First-principles data

With r2SCAN on r2SCAN+rVV10 geometries, we obtain for a C atom (bonded to H, O and C, and to N of the surface) of intact adsorbed butanal on amorphous Si3N4 surface with 4.3 NH2 and 4.3 NH groups per nm² (coverage 0.86 per nm²) (remark: one small patch, and a learned potential made the glass; the surface is metastable, as it has a lower form; at best metastable, as a reacted form is lower) a Bader charge of C (ground state) of 0.86 e, a Bader charge of C (with the core hole, counting its charge) of -0.26 e and an adsorbate's gain of Bader electrons with the core hole (which overstates the charge transfer) of 0.63.
With r2SCAN on r2SCAN+rVV10 geometries, we obtain for a C atom (bonded to 3 H and C; C-C 1.52 Å) of intact adsorbed SiH3(NiPr2) on pristine surface of amorphous InGaZnO4 (coverage 0.86 per nm²) (remark: one small patch, and a learned potential made the glass; partly dissociated, with a bond stretched by over 18%; at best metastable, as a reacted form is lower; a bond of the surface opens) a Bader charge of C (ground state) of 0.01 e, a Bader charge of C (with the core hole, counting its charge) of -1.11 e and an adsorbate's gain of Bader electrons with the core hole (which overstates the charge transfer) of 0.12.
With r2SCAN on r2SCAN+rVV10 geometries, we obtain for a C atom (bonded to 3 H and Si; one of 2 alike) of intact adsorbed SiMe2(NMe2)2 on bare Mo(110) surface (coverage 0.89 per nm²) (remark: at best metastable, as a reacted form is lower; the hole is probably overscreened in this small cell) a Bader charge of C (with the core hole, counting its charge) of -1.46 e and an adsorbate's gain of Bader electrons with the core hole (which overstates the charge transfer) of 0.49.
Calculations on a C atom (bonded to H, N and 2 C; one of 2 alike) of intact adsorbed SiH3(NiPr2) on bare Si(100) slab with p(2×2) dimer buckling (coverage 0.85 per nm²) with r2SCAN on r2SCAN+rVV10 geometries (remark: at best metastable, as a reacted form is lower) yield a Bader charge of C (ground state) of 0.36 e, a Bader charge of C (with the core hole, counting its charge) of -0.74 e and an adsorbate's gain of Bader electrons with the core hole (which overstates the charge transfer) of 0.17.
Calculations on a C atom (in C9H24HfN3; bonded to 3 H and N; one of 3 alike) of the adsorbed product of the step Hf(NEtMe)4 → Hf(NEtMe)3* + NEtMe* on bare, unpassivated (100) TiN (coverage 0.86 per nm²) with r2SCAN on r2SCAN+rVV10 geometries (remark: the product may have lower forms; the hole is probably overscreened in this small cell) yield a Bader charge of C (with the core hole, counting its charge) of -0.83 e and an adsorbate's gain of Bader electrons with the core hole (which overstates the charge transfer) of 0.67.
Calculations on a C atom occupying an O lattice site adjacent to a C atom occupying an O lattice site (C_O–C_O) in alpha-alumina (charge -2, atom: C with 4 Al at 1.86 to 2.20 Å and 1 C at 1.90 Å, part of the defect) with r2SCAN yield a Bader charge of C (ground state) of -2.25 e.
With r2SCAN on r2SCAN+rVV10 geometries, we obtain for a C atom (bonded to 3 H and Al; one of 2 alike) of intact adsorbed AlHMe2 on bare, unpassivated (110) NiAl (coverage 1.08 per nm²) (remark: partly dissociated, with a bond stretched by over 18%) a Bader charge of C (ground state) of -0.74 e, a Bader charge of C (with the core hole, counting its charge) of -1.35 e and an adsorbate's gain of Bader electrons with the core hole (which overstates the charge transfer) of 0.41.
With r2SCAN, we obtain for O on C's site next to O on C's site in 4H-SiC (P63mc) (4H polytype, charge +2, on the C site with 4 Si at 1.88 to 1.90 Å) a Bader charge of C (mean over 2 atoms 3.0 Å from the defect's centre) of -2.72 e, a Bader charge of Si (one atom 3.1 Å from the defect's centre) of 2.80 e, a Bader charge of C (one atom 3.4 Å from the defect's centre) of -2.74 e, a Bader charge of C (mean over 2 atoms 3.6 Å from the defect's centre) of -2.72 e, a Bader charge of C (one atom 3.7 Å from the defect's centre) of -2.73 e and a Bader charge of Si (one atom 3.9 Å from the defect's centre) of 2.13 e.
With r2SCAN, we obtain for a C atom occupying an As lattice site adjacent to interstitial H (C_As–H_i) in zinc-blende gallium arsenide (charge 0, atom: C with 1 H at 1.11 Å and 3 Ga at 2.03 to 2.04 Å, part of the defect) a Bader charge of C (ground state) of -0.90 e.
With r2SCAN on r2SCAN+rVV10 geometries, we obtain for a C atom (bonded to H, 2 C and Ru; C-C 1.41 to 1.43 Å, C-Ru 2.28 Å; one of 3 alike) of intact adsorbed Ru(EtCp)2 on bare Rh(111) (coverage 1.01 per nm²) (remark: partly dissociated, with a bond stretched by over 18%) a Bader charge of C (ground state) of -0.10 e, a Bader charge of C (with the core hole, counting its charge) of -1.25 e, an adsorbate's gain of Bader electrons with the core hole (which overstates the charge transfer) of 0.84 and a range of the initial-state C 1s shifts over the like atoms (highest less lowest) of 0.16 eV.
With r2SCAN on r2SCAN+rVV10 geometries, we obtain for a C atom (bonded to F, and to 3 Si of the surface) of intact adsorbed CF on clean CoSi2(111) surface with Si–Co–Si trilayer termination (coverage 0.91 per nm²) (remark: at best metastable, as a reacted form is lower; a bond of the surface opens) a Bader charge of C (ground state) of -1.10 e, a Bader charge of C (with the core hole, counting its charge) of -1.20 e and an adsorbate's gain of Bader electrons with the core hole (which overstates the charge transfer) of 0.82.
With r2SCAN on r2SCAN+rVV10 geometries, we obtain for a C atom (in C2H6AlCl; bonded to 3 H and Al, and to Ti of the surface; one of 2 alike) of reacted AlMe2Cl (inserted into a surface bond) on clean C54 TiSi2(001) surface (coverage 0.64 per nm²) (remark: the thin slab distorts; the surface is metastable, as it has a lower form; other products may be lower) a Bader charge of C (ground state) of -0.72 e, a Bader charge of C (with the core hole, counting its charge) of -1.36 e, an adsorbate's gain of Bader electrons with the core hole (which overstates the charge transfer) of 0.45 and a range of the initial-state C 1s shifts over the like atoms (highest less lowest) of 0.24 eV.
Calculations on a C atom (in C6H16HfN2; bonded to 2 H, N and C; C-N 1.49 Å, C-C 1.53 Å) of the adsorbed product of the step O-H* + O-Hf(NEtMe)3* → (O)2Hf(NEtMe)2* + HNEtMe (earlier: Hf(NEtMe)4 binds at O-H and loses NEtMe as HNEtMe) on hydroxylated monoclinic HfO2(-111) surface (2.3 terminal OH/nm², 2.3 bridging OH/nm²) (coverage 0.76 per nm²) with r2SCAN on r2SCAN+rVV10 geometries (remark: the product may have lower forms) yield a Bader charge of C (ground state) of 0.29 e, a Bader charge of C (with the core hole, counting its charge) of -0.77 e and an adsorbate's gain of Bader electrons with the core hole (which overstates the charge transfer) of 0.17.
Calculations on a C atom (bonded to 3 H and N; one of 6 alike) of intact adsorbed Ta(NMe2)5 on bare, unpassivated (110) RuAl (coverage 1.00 per nm²) with r2SCAN on r2SCAN+rVV10 geometries (remark: at best metastable, as a reacted form is lower) yield a Bader charge of C (ground state) of 0.29 e, a Bader charge of C (with the core hole, counting its charge) of -0.79 e, an adsorbate's gain of Bader electrons with the core hole (which overstates the charge transfer) of 0.64 and a range of the initial-state C 1s shifts over the like atoms (highest less lowest) of 0.08 eV.
Calculations on a C atom (in C6H19N3Sb; bonded to 3 H and N; C-N 1.48 Å; one of 2 alike) of reacted Sb(NMe2)3 (turned into C6H19N3Sb (with H from the slab, on O)) on silanol-terminated SiO2 (α-cristobalite, (101) face) with 4.9 single ≡Si–OH sites per nm² (coverage 0.61 per nm²) with r2SCAN on r2SCAN+rVV10 geometries (remark: other products may be lower; less sure, as electrons probably drifted into a level that the hole pulls down) yield a Bader charge of C (with the core hole, counting its charge) of -0.77 e and an adsorbate's gain of Bader electrons with the core hole (which overstates the charge transfer) of 0.06.
Calculations on a C atom (in C14H17Ru; bonded to 2 H and C, and to 2 Ru of the surface) of the adsorbed product of the step Ru(EtCp)2 → C14H17Ru* + H* (Ru(EtCp)2 dissociates at a C-H bond of an ethyl's CH3) on (0001) face of ruthenium with 25% of its hcp hollows filled by oxygen in a 2×2 superstructure (coverage 0.99 per nm²) with r2SCAN on r2SCAN+rVV10 geometries (remark: the product may have lower forms) yield a Bader charge of C (ground state) of -0.24 e, a Bader charge of C (with the core hole, counting its charge) of -1.08 e and an adsorbate's gain of Bader electrons with the core hole (which overstates the charge transfer) of 0.72.